| compound | symmetry | case | method | remark | result | measured |
|---|---|---|---|---|---|---|
| amorphous InGaZnO_x (In/Ga/Zn molar ratio 2/1/1) | - | In atom (with a share of the trapped electrons; neighbours O at 2.15 and 2.55 Å; H at 2.34 Å; nearest metal Zn at 2.95 Å; 2.34 Å from the defect) at an O vacancy holding one H (charge -1; as H on metal; the missing O was bonded to 1 In, 1 Ga and 1 Zn; nearest metals In at 2.2 Å, In at 2.6 Å, Ga at 3.3 Å, Zn at 3.6 Å and Ga at 3.8 Å) | r2SCAN ΔSCF | not checked against measurements; a learned potential made the glass; it may ionize in a larger cell; metals trap two of the electrons, and in HSE06 such forms are almost never as stable as charge +1; includes a lasting rearrangement of the glass; without the cell's charged background, about 0.2 eV higher per unit of positive charge | In 3d chemical shift in binding energy, referenced to the average of all In sites in the defect-free film -0.57 eV | - |
| amorphous InGaZnO_x (In/Ga/Zn molar ratio 1/3/2) | - | In atom (bonded to 5 O; 3.97 Å from the defect) at an O vacancy (charge +2; the missing O was bonded to 2 In, 1 Ga and 1 Zn; nearest metals Ga at 2.1 Å, In at 2.3 Å, Zn at 2.5 Å, In at 2.7 Å and Ga at 3.6 Å) | LAK on r2SCAN geometries | such values missed their lab check, which had only other elements; a learned potential made the glass; includes a lasting rearrangement of the glass | indium-115 quadrupolar coupling C_Q -152 MHz | - |
| gas-phase dissociative electron attachment e⁻ + Ru(CO)4(CNMe) → Ru(CO)3(CNMe)⁻ + CO | - | CNMe: methyl isocyanide | r2SCAN-D4//ωB97X-D3(BJ) | not checked against measurements | thermochemical threshold E_th(0 K) -0.06 eV | - |
| the gas-phase dissociation SnMe2(vinyl) → SnMe(vinyl) + CH3 | - | - | B2GP-PLYP-D3(BJ)//ωB97X-D3(BJ) | not checked against measurements | ΔE_diss(0 K) 1.49 eV | - |
| elementary step Al(CH3)2ClF* + * → Al(CH3)ClF* + CH3* on Al-terminated Al3Ta(110) | - | - | rev-vdW-DF2 | this method missed its lab check | reaction barrier measured from the adsorbed reactant 0.88 eV | - |
| the gas-phase dissociative ionization e⁻ + IrCp(NCMe) → Ir(NCMe)⁺ + Cp + 2 e⁻ | - | NCMe: acetonitrile | r2SCAN-D4//ωB97X-D3(BJ) | not checked against measurements | thermochemical threshold E_th(0 K) 10.63 eV | - |
| non-crystalline TiO2 with 4.1 surface OH groups per square nanometer | - | reaction HfCp(OMe)3 → Hf(C5H5)(OMe)2* + OMe* (HfCp(OMe)3 = (cyclopentadienyl)trimethoxohafnium), 1.46 nm² surface unit cell | r2SCAN+rVV10 | this method missed its lab check on barriers; one patch of a glass that a learned potential made; the saddle may be that of another motion | activation barrier from the adsorbed state 0.67 eV; ΔE‡ relative to the separated reactants -1.72 eV | - |
| gas-phase dissociation MoCl4(NEtMe)⁻ → MoCl4⁻ + NEtMe | - | - | ωB97M-V//ωB97X-D3(BJ) | not checked against measurements | E_diss at 0 K 2.47 eV | - |
| an N dangling bond (backed by two Si) with added H near the interface of Si2N2O on Si(001) | - | 3.2 Å into the amorphous Si2N2O from interface 2 | HISS | one site in one model; a lower structure may be missing; not checked against measurements | energy of the passivation reaction with respect to free H2 molecules, for a Fermi level at the center of the Si bandgap (negative values exothermic) -2.41 eV | - |
| tungsten digermanide | Pnma, orthorhombic | relaxed using the r2SCAN functional, b the shortest axis and c the longest | r2SCAN + spin-orbit coupling | - | v_F (Fermi-surface average) 3.43 ×10⁵ m/s | - |
| gas-phase dissociative electron attachment e⁻ + PhCN → Ph⁻ + CN | - | parent molecule: benzonitrile | r2SCAN-D4//ωB97X-D3(BJ) | not checked against measurements | thermochemical threshold E_th(0 K) 4.74 eV | - |
| c-indium sesquioxide | - | Mg_In-V_O pair, lowest-energy configuration for each charge state | HSE06 | not checked against measurements | Ω_rel for q = +1 with E_F at the valence-band maximum -1.8 Å3; ΔV_rel (q = +1, E_F = E_C) 4.1 Å3; min. slope of formation energy vs. (001) biaxial tensile strain across orientational variants of the defect, q = +1, E_F = VBM 17 meV/%; maximum dE_f/dε over defect orientations for biaxial tensile strain in the (001) plane, q = +1, E_F at the VBM 24 meV/%; lowest slope of formation energy vs. tensile strain among defect orientations, uniaxial stress along [110], charge +1, Fermi level at the valence band maximum -18 meV/%; upper limit over orientations of the formation energy vs. tensile strain slope, uniaxial stress along [110], charge +1, Fermi energy at the valence band edge 31 meV/% | - |
| gallium(III) arsenide | F-43m, cubic | Sc replacing Ga at the coherent twin interface with (111) twin plane, rotational twin, charge state 0 | r2SCAN (VASP) | - | Bader charge on Sc at the site closest to the fault plane 1.6 e; distance from Sc on the site closest to the fault plane to its nearest As neighbor 2.595 Å; off-center displacement of Sc at the site closest to the fault plane 0.02 Å; Q_Bader(Sc), far from the fault 1.6 e; shortest Sc–As bond length far from the fault 2.594 Å; distance of the Sc atom from its ideal site in the bulk-like region far from the fault 0.01 Å | - |
| amorphous Al2O3 with 7.2 OH per nm² | - | reaction [C3H4F3S]* + MoO2Cl2 → Cl* + [C3H4F3S]MoO2Cl at a full inhibitor layer of CF3C2H4SH (bound by CF3C2H4SH + OH* → C3H4SF3* + H2O; 2.7 per nm²), less one molecule per cell,, 1.11 nm² cell, gas at 10 Pa | transition-state theory on rev-vdW-DF2//r2SCAN+rVV10 | not checked against measurements; an unconfirmed saddle; one patch of a glass that a learned potential made; other bonds change too; the slab has a lower form; with estimated vibrations | activation energy of the reaction from the adsorbed state, from the local Arrhenius slope at 400 °C 0.32 eV; decadic logarithm of the rate coefficient in s⁻¹ for reaction out of the adsorbed state at 400 °C 10.8; log10 of the reaction probability at 400 °C 0.0 | - |
| silicon-doped Hf0.5Zr0.5O2 in the polar Pca2_1 phase, Si on 9.38% of cation sites | - | zero pressure, one Zr15Hf14Si3O64 SQS | LDA | not checked against measurements | ε_∞ (mean) 5.21 | - |
| amorphous oxide of In and Zn in the atomic ratio 1:1 | - | Zn atom (bonded to 4 O at 1.87 to 2.09 Å), melt-quench model no. 4, without defects | r²SCAN | such values missed their lab check; a learned potential made the glass | ⁶⁷Zn quadrupole coupling C_Q (eQV_zz/h) 28.5 MHz; quadrupole asymmetry parameter η 0.72 | - |
| gas-phase reaction InCl2(NHEt) → InCl2(NH2) + C2H4 | - | - | ωB97M(2)//ωB97M-V | not checked against measurements | ΔH‡ (298 K), one step 277.9 kJ mol⁻¹ | - |
| the gas-phase dissociative electron attachment e⁻ + Al(NMe3) → Al⁻ + NMe3 | - | - | ωB97M-V//ωB97X-D3(BJ) | not checked against measurements | thermochemical threshold E_th(0 K) 0.24 eV | - |
| acid-mediated hydrolysis of the silicon–fluorine bond by aqueous H3O⁺ on a halogen-etched silicon surface modeled as a SiH2(SiH3)–F cluster | - | associative attack at 1 molar etchant, with 3 more water molecules included explicitly | ωB97M-V/C-PCM//B3LYP-D4 | this method missed its lab check; probably too high, as the hydronium must stay beside the bond | Gibbs energy change ΔG for forming the prereaction complex from the separated reactants at 25 °C 41.9 kJ mol⁻¹; ΔG(INT) vs. separated reactants (adduct, 25 °C) 58.5 kJ mol⁻¹; relative Gibbs energy of TS2 (Si-F cleavage and H transfer, 25 °C, separated reactants = 0) 77.5 kJ mol⁻¹; product-complex free energy at 25 °C, referenced to the free reactants 76.4 kJ mol⁻¹ | - |
| gas-phase electron-impact dissociative ionization GeH2(SiH3) + e⁻ → SiH3⁺ + GeH2 + 2e⁻ | - | - | r2SCAN-D4//ωB97X-D3(BJ) | not checked against measurements | thermochemical threshold E_th(0 K) 10.52 eV | - |
| aqueous cleavage of the Si-H bond of Si(AsH2)(SiH3)(OH)-H (a cluster model of silicon with arsenic) by OH⁻ | - | associative attack at 1 molar etchant, with 3 more water molecules included explicitly | ωB97M-V/SMD//B3LYP-D4 | this method missed its lab check | E_el(reactant complex) − E_el(separated reactants) -76.7 kJ mol⁻¹; ΔE_elec of TS1 (Si-O formation) vs. separated reactants -37.2 kJ mol⁻¹; ΔE_el (separated reactants → INT1 adduct) -74.1 kJ mol⁻¹; electronic energy of TS2 (Si-H bond cleavage) relative to the separated reactants -18.3 kJ mol⁻¹; INT2 electronic energy relative to infinitely separated reactants (bond broken, new substituent on the central atom) -40.5 kJ mol⁻¹; electronic energy of TS3 (H transfer) relative to the separated reactants -35.9 kJ mol⁻¹ | - |
| vacuum-separated Hf0.5Zr0.5O2 (001) slab containing 12 cation planes and constructed from the non-centrosymmetric orthorhombic structure (space group Pca2_1) | - | polar axis: c, ordering: alternate Hf and Zr planes, adsorbates: none, face labels: by as-cut polarization | r2SCAN+rVV10 | not checked against measurements; the film left that phase as it relaxed, and what it became depends on the search; the k-mesh can miss a band edge | ionization energy at the positive polar face 7.42 eV; ionization energy of the negative polar surface 7.43 eV; electron affinity (positive polarization face) 3.35 eV; E_vac − E_CBM at the negative polar face 3.36 eV; calculated energy gap (counting any surface states) 4.1 eV | - |
| rocksalt tantalum monocarbide | - | - | RPBE//rev-vdW-DF2 | not checked against measurements | formation energy from the elements -0.6 eV/atom | formation enthalpy = -142.7 kJ/mol, or -0.7395 eV/atom (cubic, 298 K) |
| iridium monosilicide | Pnma, orthorhombic | iridium atoms randomly occupying silicon lattice sites, 6.0 defects per 100 lattice sites, i.e. 12% of the Si sublattice | r2SCAN on PBEsol geometries | a cell changed shape, which a film might not allow | g(E_F), electronic density of states per atom at the Fermi level 0.40 states/(eV atom) | - |